Simulation summary

Compound & Space group & Method & Formation energy [eV/atom] & expt. \\
\hline
Zn2MoSiN4 & Pc & DFT-r2SCAN & -0.7 & - \\
C₂Hf₂MgTa₂ & P6₃/mmc & DFT-r2SCAN & -0.5 & - \\
BeF₄Li₂ & Fd-3m & DFT-r2SCAN & -3.3 & BeF4Li2 (R-3): formation enthalpy -543.4 kcal/mol, or -3.366 eV/atom (298 K) \\
La₃Si₅Y₂ & Cmcm & DFT-r2SCAN & -0.8 & - \\
F₇InPd₂ & P-1 & DFT-r2SCAN & -1.9 & - \\
Al₃BiTe₆ & P6₃/mcm & r2SCAN+rVV10 & -0.3 & - \\
Cl₂N₂S₃ & P2₁ & r2SCAN+rVV10 & 0.2 & - \\
F₄Rh₃ & Cmmm & DFT-r2SCAN & -1.1 & - \\
AlNi₂W & P-1 & DFT-r2SCAN & -0.3 & - \\
Ir₂Si₃ & Pnma & DFT-r2SCAN & -0.6 & - \\
O₅SrZr₂ & P6₃ & DFT-r2SCAN & -3.5 & - \\
AsLi₇O₂ & Fd-3m & DFT-r2SCAN & -1.4 & - \\
NbSe₈V & P422 & DFT-r2SCAN & -0.5 & - \\
B₈Nb₃Ti & P6/mmm & DFT-r2SCAN & -0.9 & - \\
Sr3Sc3Sb4 & P21/m & DFT-r2SCAN & -1.0 & - \\
Sr2SnWO6 & P1 & DFT-r2SCAN & -2.5 & - \\